When triclinic Sb₃AsO₂S₄ (P1) (scheme: MBD-FI, parts: layers) is calculated with HSE06+MBD-FI (on r2SCAN+D4's structures), the exfoliation energy E_exf from HSE06 with the MBD-FI dispersion correction is 18.6 meV/Å^2.
When orthorhombic ZrTe₅ (Cmcm) (scheme: MBD-FI, parts: layers) is calculated with HSE06+MBD-FI, the exfoliation energy E_exf from HSE06 with the MBD-FI dispersion correction is 15.3 meV/Å^2.
We ran HSE06+MBD-FI (on r2SCAN+D4's structures) on triclinic CdAlCl₄ (P1̄) (scheme: MBD-FI, parts: layers) and found that its exfoliation energy E_exf from HSE06 with the MBD-FI dispersion correction is 6.6 meV/Å^2.
We ran HSE06+MBD-FI (on r2SCAN+rVV10's structures) on beta-V₂O₅ (scheme: MBD-FI, parts: layers) and found that its exfoliation energy E_exf from HSE06 with the MBD-FI dispersion correction is 18.9 meV/Å^2.